Compound	Space group	System	Method	Remark	Result
diamond cubic Si	Fd-3m	Ga on Si's site next to Sn on Si's site, net spin 0 μB at charge +1 and 1 μB at charge 0	HSE06 hybrid DFT	one charge would lose its carrier to a band; such values missed their lab check	relaxation energy (charge +1, from the geometry of charge 0) 0.04 eV; Huang Rhys factor (charge +1, from the geometry of charge 0) 1.9; effective phonon energy (charge +1, along the +1/0 configuration coordinate) 18 meV; relaxation energy (charge 0, from the geometry of charge +1) 0.09 eV; Huang Rhys factor (charge 0, from the geometry of charge +1) 3.8; effective phonon energy (charge 0, along the +1/0 configuration coordinate) 23 meV
quartz (silica)	P3<sub>2</sub>21, #154	C<sub>O</sub>-Cu<sub>i</sub> pair, net spin 1 μB at charge 0 and 0 μB at charge -1, in a metastable form at charge 0	r2SCAN meta-GGA	such values missed their lab check	relaxation energy (charge 0, from the geometry of charge -1) 1.10 eV; relaxation energy (charge -1, from the geometry of charge 0) 1.21 eV
4H-silicon carbide	-	C<sub>Si</sub>-P<sub>Si</sub> pair, on the quasi-cubic site of Si and the quasi-cubic site of Si, net spin 0 μB at charge +1 and 1 μB at charge 0	HISS	one charge is never the lowest (negative U); from an extrapolated curve; such values missed their lab check	relaxation energy (charge 0, from the geometry of charge +1) 1.39 eV; Huang Rhys factor (charge 0, from the geometry of charge +1) 27
zinc-blende gallium arsenide	-	point defect Au<sub>Ga</sub>, net spin 3 μB at charge +1 and 2 μB at charge 0	r2SCAN meta-GGA	the spin is unsure; one charge would lose its carrier to a band; from an extrapolated curve; such values missed their lab check	relaxation energy (charge +1, from the geometry of charge 0) 0.11 eV; Huang Rhys factor (charge +1, from the geometry of charge 0) 9.6
monoclinic hafnia	-	Si<sub>Hf</sub>-H<sub>i</sub> pair, net spin 0 μB at charge +1 and 1 μB at charge 0	HISS	one charge is never the lowest (negative U); such values missed their lab check	relaxation energy (charge +1, from the geometry of charge 0) 3.26 eV
carbon (C)	Fd-3m, #227	As<sub>C</sub>-H<sub>i</sub> pair, net spin 1 μB at charge +1 and 0 μB at charge 0, in a metastable form at charge +1	r2SCAN meta-GGA	the pair isn't bound at some charges; such values missed their lab check	relaxation energy (charge +1, from the geometry of charge 0) 0.38 eV; Huang Rhys factor (charge +1, from the geometry of charge 0) 6.7; effective phonon energy (charge +1, along the +1/0 configuration coordinate) 56 meV; relaxation energy (charge 0, from the geometry of charge +1) 0.47 eV; Huang Rhys factor (charge 0, from the geometry of charge +1) 6.3; effective phonon energy (charge 0, along the +1/0 configuration coordinate) 75 meV
α-gallium nitride	-	In<sub>Ga</sub>-H<sub>i</sub> pair, net spin 1 μB at charge 0 and 0 μB at charge -1, in a metastable form at charge 0	HSE06 hybrid DFT	one charge is never the lowest (negative U); the pair isn't bound at some charges; such values missed their lab check	relaxation energy (charge 0, from the geometry of charge -1) 0.77 eV; Huang Rhys factor (charge 0, from the geometry of charge -1) 19; effective phonon energy (charge 0, along the 0/-1 configuration coordinate) 36 meV; relaxation energy (charge -1, from the geometry of charge 0) 0.97 eV; Huang Rhys factor (charge -1, from the geometry of charge 0) 21; effective phonon energy (charge -1, along the 0/-1 configuration coordinate) 43 meV
β-gallium(III) oxide	-	Zr<sub>Ga</sub>-v<sub>Ga</sub> pair, on the Ga site with 4 O neighbours at a mean 1.84 Å and the Ga site with 4 O neighbours at a mean 1.84 Å, net spin 1 μB at charge -1 and 0 μB at charge -2, in a metastable form at charge -1	HSE06 hybrid DFT	it has rearranged away from the named sites; one charge is never the lowest (negative U); such values missed their lab check	relaxation energy (charge -1, from the geometry of charge -2) 1.09 eV; Huang Rhys factor (charge -1, from the geometry of charge -2) 28; effective phonon energy (charge -1, along the -1/-2 configuration coordinate) 33 meV; relaxation energy (charge -2, from the geometry of charge -1) 1.36 eV; Huang Rhys factor (charge -2, from the geometry of charge -1) 32; effective phonon energy (charge -2, along the -1/-2 configuration coordinate) 37 meV
wurtzite aluminum nitride	P6<sub>3</sub>mc, #186	B<sub>Al</sub>-v<sub>N</sub> pair, net spin 1 μB at charge +2 and 0 μB at charge +1	HSE06 hybrid DFT	such values missed their lab check	relaxation energy (charge +2, from the geometry of charge +1) 1.10 eV; Huang Rhys factor (charge +2, from the geometry of charge +1) 29; effective phonon energy (charge +2, along the +2/+1 configuration coordinate) 34 meV; relaxation energy (charge +1, from the geometry of charge +2) 1.21 eV; Huang Rhys factor (charge +1, from the geometry of charge +2) 26; effective phonon energy (charge +1, along the +2/+1 configuration coordinate) 43 meV
rutile (titanium dioxide)	-	point defect Pd<sub>Ti</sub>, net spin 0 μB at charge 0 and 1 μB at charge -1	DD-r2SCAN	depends on the cell's size; such values missed their lab check	relaxation energy (charge 0, from the geometry of charge -1) 0.96 eV; Huang Rhys factor (charge 0, from the geometry of charge -1) 17; effective phonon energy (charge 0, along the 0/-1 configuration coordinate) 49 meV; relaxation energy (charge -1, from the geometry of charge 0) 0.90 eV; Huang Rhys factor (charge -1, from the geometry of charge 0) 16; effective phonon energy (charge -1, along the 0/-1 configuration coordinate) 48 meV
rutile germania	P4<sub>2</sub>/mnm, #136	point defect Rh<sub>Ge</sub>, net spin 2 μB at charge +1 and 1 μB at charge 0	HISS	such values missed their lab check	relaxation energy (charge +1, from the geometry of charge 0) 0.75 eV; Huang Rhys factor (charge +1, from the geometry of charge 0) 10; effective phonon energy (charge +1, along the +1/0 configuration coordinate) 66 meV; relaxation energy (charge 0, from the geometry of charge +1) 0.77 eV; Huang Rhys factor (charge 0, from the geometry of charge +1) 10; effective phonon energy (charge 0, along the +1/0 configuration coordinate) 68 meV
IGZO (InGaZnO<sub>4</sub>)	P2/m, #10	Zn<sub>Ga</sub>-v<sub>Ga</sub> pair, with its cations ordered, net spin 1 μB at charge -1 and 0 μB at charge -2	r2SCAN meta-GGA	one charge is never the lowest (negative U); the spin is unsure; the pair isn't bound at some charges; such values missed their lab check	relaxation energy (charge -2, from the geometry of charge -1) 1.42 eV
h-BN	P63/mmc	vacancy of B, net spin 1 μB at charge -2 and 0 μB at charge -3, in a metastable form at charge -3	DD-r2SCAN	an unsure charge correction; such values missed their lab check	relaxation energy (charge -2, from the geometry of charge -3) 0.65 eV; Huang Rhys factor (charge -2, from the geometry of charge -3) 16; effective phonon energy (charge -2, along the -2/-3 configuration coordinate) 36 meV; relaxation energy (charge -3, from the geometry of charge -2) 0.56 eV; Huang Rhys factor (charge -3, from the geometry of charge -2) 14; effective phonon energy (charge -3, along the -2/-3 configuration coordinate) 33 meV
alpha-aluminum oxide	-	point defect Ta<sub>Al</sub>, net spin 3 μB at charge -1 and 2 μB at charge -2	r2SCAN meta-GGA	such values missed their lab check	relaxation energy (charge -1, from the geometry of charge -2) 2.36 eV
m-zirconium dioxide	-	point defect C<sub>O</sub>, on the O site with 3 Zr neighbours at a mean 2.09 Å, net spin 2 μB at charge +2 and 1 μB at charge +1, in a metastable form at charge +1	r2SCAN meta-GGA	one charge is never the lowest (negative U); the spin is unsure; such values missed their lab check	relaxation energy (charge +2, from the geometry of charge +1) 0.98 eV; Huang Rhys factor (charge +2, from the geometry of charge +1) 22; effective phonon energy (charge +2, along the +2/+1 configuration coordinate) 38 meV; relaxation energy (charge +1, from the geometry of charge +2) 0.95 eV; Huang Rhys factor (charge +1, from the geometry of charge +2) 21; effective phonon energy (charge +1, along the +2/+1 configuration coordinate) 37 meV
B4 zinc oxide	-	point defect P<sub>O</sub>, net spin 0 μB at charge +5 and 1 μB at charge +4, in a metastable form at charge +5	HSE06 hybrid DFT	it has rearranged away from the named sites; the same atoms are lower as another defect; one charge is never the lowest (negative U); an unsure charge correction; such values missed their lab check	relaxation energy (charge +5, from the geometry of charge +4) 1.24 eV; Huang Rhys factor (charge +5, from the geometry of charge +4) 71; effective phonon energy (charge +5, along the +5/+4 configuration coordinate) 15 meV; effective phonon energy (charge +4, along the +5/+4 configuration coordinate) 17 meV
beta-silicon nitride	-	P<sub>Si</sub>-P<sub>Si</sub> pair, net spin 0 μB at charge 0 and 1 μB at charge -1	r2SCAN meta-GGA	it has rearranged away from the named sites; one charge is never the lowest (negative U); from an extrapolated curve; such values missed their lab check	relaxation energy (charge -1, from the geometry of charge 0) 1.53 eV; Huang Rhys factor (charge -1, from the geometry of charge 0) 37
zircon-type hafnium silicate	-	point defect Sc<sub>Hf</sub>, net spin 2 μB at charge +1 and 1 μB at charge 0	DD-r2SCAN	the same atoms are lower as another defect; from an extrapolated curve; such values missed their lab check	relaxation energy (charge +1, from the geometry of charge 0) 1.21 eV; Huang Rhys factor (charge +1, from the geometry of charge 0) 30
2H-tungsten disulfide	P6<sub>3</sub>/mmc, #194	point defect H<sub>i</sub>, net spin 0 μB at charge +1 and 1 μB at charge 0, in a metastable form at charge +1	r2SCAN meta-GGA	such values missed their lab check	relaxation energy (charge +1, from the geometry of charge 0) 0.58 eV
HfZrO4	Pc	Ag on Hf's site, net spin 1 μB at charge -2 and 0 μB at charge -3	HSE06 hybrid DFT	such values missed their lab check	relaxation energy (charge -2, from the geometry of charge -3) 1.04 eV; Huang Rhys factor (charge -2, from the geometry of charge -3) 21; effective phonon energy (charge -2, along the -2/-3 configuration coordinate) 42 meV; relaxation energy (charge -3, from the geometry of charge -2) 1.10 eV; Huang Rhys factor (charge -3, from the geometry of charge -2) 24; effective phonon energy (charge -3, along the -2/-3 configuration coordinate) 39 meV
bromellite (beryllium oxide)	-	point defect B<sub>Be</sub>, net spin 1 μB at charge -2 and 0 μB at charge -3, in a metastable form at charge -2	HISS	one charge is never the lowest (negative U); such values missed their lab check	relaxation energy (charge -2, from the geometry of charge -3) 2.63 eV; relaxation energy (charge -3, from the geometry of charge -2) 2.58 eV